| crystal | system | method | remark | result |
|---|---|---|---|---|
| clean monoclinic HfO2(-111) surface | Hf atom (in C6H18HfN3; bonded to 3 N, and to 3 O of the surface) of the adsorbed product of the step Hf(NMe2)4 → Hf(NMe2)3* + NMe2*, coverage 0.76 × 10¹⁴ cm⁻² | r²SCAN ΔSCF on r²SCAN+rVV10 geometries | not checked against measurements; the product may have lower forms; less sure for a transition metal in a compound | core-level Hf 4f7/2 binding-energy shift (relative to Hf bonded to 4 N in gaseous Hf(NMe2)4) 0.95 eV; initial-state part of the Hf 4f7/2 shift (relative to Hf bonded to 4 N in gaseous Hf(NMe2)4) 1.87 eV; final-state (screening) part of the Hf 4f7/2 shift (relative to Hf bonded to 4 N in gaseous Hf(NMe2)4) -0.92 eV |
| α-cristobalite SiO2(101) surface with 4.9 single silanol groups per nm² | Hf atom (in Cl3H2HfO3Ti; bonded to 3 O, and to 2 O of the surface) of the adsorbed product of the step Hf-O-H* + TiCl4 → Hf-O-TiCl3* + HCl (earlier: HfCl4 binds at O-H and loses Cl as HCl, then H2O replaces the grafted group's Cl with OH, releasing HCl (three times)), coverage 0.61 × 10¹⁴ cm⁻² | r²SCAN ΔSCF on r²SCAN+rVV10 geometries | not checked against measurements; the product may have lower forms; less sure for a transition metal in a compound | core-level Hf 4f7/2 binding-energy shift (relative to Hf bonded to 4 Cl in gaseous HfCl4) -1.10 eV; initial-state part of the Hf 4f7/2 shift (relative to Hf bonded to 4 Cl in gaseous HfCl4) -0.70 eV; final-state (screening) part of the Hf 4f7/2 shift (relative to Hf bonded to 4 Cl in gaseous HfCl4) -0.40 eV |
| 0.5 ML O(3-fold hollow)/Mo(110)-(2×1) | Hf atom (bonded to 12 C) of intact adsorbed HfCp2Me2, coverage 0.89 × 10¹⁴ cm⁻² | r²SCAN ΔSCF on r²SCAN+rVV10 geometries | not checked against measurements; at best metastable, as a reacted form is lower; less sure for a transition metal in a compound | core-level Hf 4f7/2 binding-energy shift (relative to Hf bonded to 12 C in gaseous HfCp2Me2, after adding the adsorbate-free surface's work function) 0.05 eV; initial-state part of the Hf 4f7/2 shift (relative to Hf bonded to 12 C in gaseous HfCp2Me2, after adding the adsorbate-free surface's work function) 2.38 eV; final-state (screening) part of the Hf 4f7/2 shift (relative to Hf bonded to 12 C in gaseous HfCp2Me2, after adding the adsorbate-free surface's work function) -2.33 eV |
| W(110) (clean surface) | Hf atom (in C6H18HfN3; bonded to 3 N, and to 2 W of the surface) of the adsorbed product of the step Hf(NMe2)4 → Hf(NMe2)3* + NMe2*, coverage 0.88 × 10¹⁴ cm⁻² | PBEsol ΔSCF on r²SCAN+rVV10 geometries | not checked against measurements; the product may have lower forms; less sure for a transition metal in a compound | core-level Hf 4f7/2 binding-energy shift (relative to Hf bonded to 4 N in gaseous Hf(NMe2)4, after adding the adsorbate-free surface's work function) -0.30 eV |
| OH-terminated amorphous Al2O3 (7.2 OH nm⁻²) | Hf atom (bonded to 4 O, and to 3 O of the surface) of intact adsorbed Hf(OMe)4, coverage 0.90 × 10¹⁴ cm⁻² | PBEsol ΔSCF on r²SCAN+rVV10 geometries | not checked against measurements; one small patch, and a learned potential made the glass; the surface is metastable, as it has a lower form; partly dissociated, with a bond stretched by over 18%; a bond of the surface opens; less sure for a transition metal in a compound | core-level Hf 4f7/2 binding-energy shift (relative to Hf bonded to 4 O in gaseous Hf(OMe)4) 0.07 eV |